Computed values

Calculations on a rearranged m-ZrO2(001) slab with HF adsorbed on the bare surface at an areal density of 16.8 nm⁻² (1.07 nm² cell) with r2SCAN+rVV10 (remark: a rebuilt layer, which a real surface needn't reach; from a provisional projection) yield an average O-Zr back-bond ICOHP before surface modification (bonds that stay intact, surface O that receives 1 added H) of -4.33 eV and an average O-Zr back-bond ICOHP after surface modification (unbroken bonds, surface O with 1 added H) of -3.75 eV.